DFT results

Compound	Symmetry	Case	Theory	Remark	Substitution energy E_sub [eV]
InRbAs	C2/m	Ge at the In position, 1/12 substitution	PBEsol	doubtful	0.80
InNa₅O₄	Pmmn	S at the O position (site 1 of 2), 1/16 substitution	HSE06	doubtful: it includes the strain energy of another functional's geometry	1.26
Ti5Mo3N4	Pmm2	W substituting for Mo (site 1 of 3), 1 in 6	r²SCAN	-	0.28
Pb₆Se₅Te	Pmmm	S at the Se position (site 2 of 3), 1/20 substitution	PBEsol	-	0.05
tin(IV) sulfide	R-3m	Hf at the Sn position (site 2 of 2), 1/12 substitution	r²SCAN	doubtful: it includes the strain energy of another functional's geometry	-3.37
SnHfS₃Se	Imm2	Br at the S position (site 1 of 3), 1/12 substitution	PET-OMat-S (machine-learned potential)	-	-0.80
Ga6P2As3Sb	Pmm2	Cd substituting for Ga (site 1 of 4), 1 in 12	HSE06	doubtful: it includes the strain energy of another functional's geometry	1.38
IrSr₆Ba₈	R-3	K at the Ba position (12-fold site), 1/16 substitution	HSE06	-	0.21
BaSrAg2P2	P-3m1	S substituting for P, 1 in 8	r²SCAN	-	-0.38
Bi2Se3O10	C2/c	P substituting for O (site 4 of 5), 1 in 20	HSE06	-	4.11
SrH₄O₂Cl₂	C2/c	Se at the Cl position, 1/8 substitution	HSE06+D3(BJ)	doubtful: it includes the strain energy of another functional's geometry	3.33
Ga3Al2N2As3	Cm	Be substituting for Al (next to 2 N), 1 in 8	PET-OMAD-S+D3(BJ) (machine-learned potential)	-	1.01
Hf2S	P63/mmc	Te substituting for S, 1 in 8	TM	doubtful: it includes the strain energy of another functional's geometry	2.66
SnTi₄PN₂	P-6m2	Zr at the Ti position (site 2 of 2), 1/16 substitution	r²SCAN	-	0.12
La3Ru2Sn7	P2/m	Ga substituting for Sn (site 2 of 4), 1 in 14	r2SCAN+SOC	doubtful: it includes the strain energy of another functional's geometry	0.16
Al₆Cu₂Ru	P-3m1	Zn at the Cu position, 1/8 substitution	HSE06	-	0.28
ordered Cd₀.₅Zn₀.₅Se₀.₇₅Te₀.₂₅	C2	Bi at the Te position, 1/4 substitution	LDA	doubtful: it includes the strain energy of another functional's geometry	1.95
strontium dialuminate	C2/c	Te at the Al position (site 1 of 2), 1/8 substitution	r2SCAN+D3(BJ)-ATM	-	8.72
NiCuGa4	Fmmm	Au substituting for Ni, 1 in 4	LDA	doubtful: it includes the strain energy of another functional's geometry	0.72
ZnZrY	Cmcm	Hf at the Zr position, 1/12 substitution	r2SCAN-L	doubtful: it includes the strain energy of another functional's geometry	0.10
BiSnAu₃In₄	P3m1	Ga at the In position (site 4 of 4), 1/16 substitution	r²SCAN	-	0.32
YScAl2N4	R3m	Pb substituting for Y, 1 in 4	BLYP	doubtful: it includes the strain energy of another functional's geometry	6.25
GaMo₂C MAX phase	-	Se at the C position, 1/8 substitution	vdW-DF2	-	2.46
Al₂Ni	I4/mmm	Zn at the Al position (10-fold site), 1/20 substitution	BEEF-vdW	doubtful: it includes the strain energy of another functional's geometry	0.82
SnSi4C5	Cm	Al substituting for Si (site 1 of 4), 1 in 12	WC	doubtful: it includes the strain energy of another functional's geometry	1.35
In₅Sr	F-43m	Ag at the In position (6-fold site), 1/20 substitution	HSE06	doubtful	0.01
TaCaAs₂	R-3m	Sr at the Ca position, 1/7 substitution	PBEsol	-	0.25
cubic antiperovskite Ca3GeO	Pm-3m	Ba substituting for Ca, 1 in 21	PBEsol	-	0.96
Ag₈As	I4/mmm	Au at the Ag position (next to 10 Ag and 2 As), 1/24 substitution	r2SCAN+SOC	-	-0.10
Hf2Mn3Ga	R-3m	Zr substituting for Hf, 1 in 8	LDA	doubtful: it includes the strain energy of another functional's geometry	0.09
romarchite (stannous oxide)	-	Co at the Sn position, 1/16 substitution	rVV10	doubtful: the run may have ended in a false, metastable or unconverged electronic or spin state	1.90
In2GaP3	P21	Pb substituting for In (site 2 of 2), 1 in 8	optB88-vdW	doubtful: it includes the strain energy of another functional's geometry	1.42